A Ga atom (neighbours O at 1.83, 1.85 and 1.87 Å; nearest metal Zn at 2.88 Å; 1.8 Å from the defect) with the most spin in its sphere at an O vacancy (charge +1; the missing O was bonded to 1 Ga and 2 Zn; nearest metals Ga at 1.8 Å, Zn at 2.1 Å, Zn at 2.2 Å, Ga at 2.9 Å and Ga at 3.3 Å) in Ga-Zn-O in the amorphous phase (Ga:Zn at. ratio 1:1) was studied in r²SCAN (remark: not checked against measurements; a learned potential made the glass; this method's Ga and In couplings were 30 to 70% too small in two measured radicals; the isotropic part lacks core polarization; this form is never the stable one in HSE06), where its ⁶⁹Ga Fermi-contact hyperfine constant equals 1114 MHz, its ⁶⁹Ga hyperfine tensor eigenvalue closest to zero equals 1069 MHz, its ⁶⁹Ga hyperfine principal value (intermediate in magnitude) equals 1078 MHz and its principal ⁶⁹Ga hyperfine coupling constant of largest magnitude equals 1194 MHz.